DFT results

pristine cobalt (0001) substrate, Xe atom (no bond to the surface) of reacted XeF2 (split into Xe (with no bond to the surface) and 2 × F (on Co)), at a coverage of 1.19/nm² | RPBE ΔSCF on r2SCAN+rVV10 geometries (remark: its lab check passed, but had no case like this; other products may be lower) | binding energy of the Xe 3d5/2 photoemission line (zero at the Fermi level, calibrated using one measured line): 670.09 eV
α-cristobalite SiO2(101) with 2.4 OSiMe3 and 2.4 OH per nm², Xe atom (no bond to the surface) of reacted XeF2 (split into Xe (with no bond to the surface), F (on Si) and CH3F (with CH3 from the slab, with no bond to the surface)), coverage 0.61 per nm² | PBEsol ΔSCF on r2SCAN+rVV10 geometries (remark: its lab check passed, but had no case like this; one of several forms of this termination; other products may be lower) | Xe 3d5/2 BE (vs. E_vac of the adsorbate-free surface, one-point calibration to experiment): 675.14 eV
pristine rhodium (111) substrate, Xe atom (bonded to Rh of the surface) of reacted XeF2 (split into Xe (on Rh) and 2 × F (on Rh)), at a coverage of 1.01/nm² | RPBE ΔSCF on r2SCAN+rVV10 geometries (remark: its lab check passed, but had no case like this; other products may be lower) | binding energy of the Xe 3d5/2 photoemission line (zero at the Fermi level, calibrated using one measured line): 669.88 eV
Si(100)-(2×1), with one Cl on each dimer atom, Xe atom (no bond to the surface) of reacted XeF2 (split into Xe (with no bond to the surface) and 2 × F (on Si)), coverage 0.85 per nm² | PBEsol ΔSCF on r2SCAN+rVV10 geometries (remark: its lab check passed, but had no case like this; other products may be lower) | Xe 3d5/2 BE (vs. E_vac of the adsorbate-free surface, one-point calibration to experiment): 675.45 eV
Ir(111)-(2×2)-O (θ = 1/4, fcc sites), Xe atom (bonded to Ir of the surface) of reacted XeF2 (split into Xe (on Ir) and 2 × F (on Ir)), at a coverage of 0.98/nm² | RPBE ΔSCF on r2SCAN+rVV10 geometries (remark: its lab check passed, but had no case like this; other products may be lower) | binding energy of the Xe 3d5/2 photoemission line (zero at the Fermi level, calibrated using one measured line): 669.42 eV
bare a-InGaZnO₄, Xe atom (bonded to Zn of the surface) of reacted XeF2 (split into Xe (on Zn) and 2 × F (on Ga)), at a coverage of 0.86/nm² | HSE06 ΔSCF on r2SCAN+rVV10 geometries (remark: its lab check passed, but had no case like this; one small patch, and a learned potential made the glass; other products may be lower) | Xe 3d5/2 BE (vs. E_vac of the adsorbate-free surface, one-point calibration to experiment): 676.73 eV
bare NiSi(010), in the setting Pnma, whose b is the shortest axis, Xe atom (bonded to Ni of the surface) of reacted XeF2 (split into Xe (on Ni) and 2 × F (on Si)), coverage 0.89 per nm² | RPBE ΔSCF on r2SCAN+rVV10 geometries (remark: its lab check passed, but had no case like this; the thin slab distorts; the surface is metastable, as it has a lower form; other products may be lower) | binding energy of the Xe 3d5/2 photoemission line (zero at the Fermi level, calibrated using one measured line): 670.23 eV